Compound & Space group & System & Method & Result \\
\hline
zirconium monosulfide & No. 109 & - & BLYP & lowest optical phonon frequency at Γ (imaginary shown as negative) 144.7 1/cm \\
HgCl$_{3}$ & No. 5 & - & DFT-PBEsol & lowest optical phonon frequency at Γ (imaginary shown as negative) -37.46 1/cm; mean high-frequency relative permittivity 3.602; orientationally averaged refractive index in the long-wavelength limit 1.898 \\
zinc tin phosphide & No. 160 & - & DFT (r2SCAN) & lowest optical phonon frequency at Γ (imaginary shown as negative) 63.67 1/cm \\
beta-tellurium trioxide & - & - & r2SCAN+D3(BJ) & lowest optical phonon frequency at Γ (imaginary shown as negative) 228.1 1/cm; mean high-frequency relative permittivity 4.515; orientationally averaged refractive index in the long-wavelength limit 2.125 \\
Sc$_{6}$InN$_{7}$ & No. 148 & - & PET-OMat-S (machine-learned potential) & lowest optical phonon frequency at Γ (imaginary shown as negative) 155.7 1/cm; κ$_{l}$,avg (300 K) 12.13 W/m·K; κ$_{L}$ (⊥ c, 300 K) 12.02 W/m·K; c-axis lattice thermal conductivity at 300 K 12.33 W/m·K; mean phonon thermal conductivity κ$_{ph}$ at 300 K, excluding phonon-isotope scattering 12.13 W/m·K \\
CsSnFBr2 & P21/m & - & HSE03+SOC & lowest optical phonon frequency at Γ (imaginary shown as negative) -34.33 1/cm \\
TiZn$_{2}$Si & No. 123 & +2% biaxial strain in the (001) plane & DFT (r2SCAN) & lowest optical phonon frequency at Γ (imaginary shown as negative) 151.6 1/cm \\
AgBiOSe & No. 129 & -3% biaxial strain in the (110) plane & hybrid DFT (HSE06) & lowest optical phonon frequency at Γ (imaginary shown as negative) 26.15 1/cm \\
FrLi$_{3}$S$_{2}$ & No. 164 & -1% biaxial strain in the (10-10) plane & DFT-PBEsol & lowest optical phonon frequency at Γ (imaginary shown as negative) -70.08 1/cm; mean high-frequency relative permittivity 3.107; orientationally averaged refractive index in the long-wavelength limit 1.763 \\
CsScS$_{2}$ & No. 194 & -4.5% uniaxial strain along [1-100] & rVV10 & lowest optical phonon frequency at Γ (imaginary shown as negative) 48.14 1/cm \\
Ag$_{2}$GeS$_{2}$Te & No. 36 & +4.5% shear strain between [010] and [001] & PET-MAD-S 1.6 (machine-learned potential) & lowest optical phonon frequency at Γ (imaginary shown as negative) 23.49 1/cm \\
Nb$_{2}$VW & No. 225 & - & PET-OMat-S (machine-learned potential) & lowest optical phonon frequency at Γ (imaginary shown as negative) 157.8 1/cm \\